Simulation summary

- β-gallium(III) oxide (C2/m), Mg(Ga)-Mg(Ga) complex, charge 0, spin 1, on the Ga site with 4 O at a mean 1.84 Å and the Ga site with 6 O at a mean 2.00 Å, about C1 symmetry, nucleus: Mg with 4 O at 1.87 to 1.99 Å, part of the defect, 1.97 Å from the atom with the most spin: HSE06 (remark: the isotropic part lacks core polarization) magnesium-25 hyperfine interaction along the principal axis of weakest coupling 2.76 MHz, principal value of A(²⁵Mg) with the second-largest magnitude 2.98 MHz, ²⁵Mg HFC principal component Aii (largest in magnitude) 3.22 MHz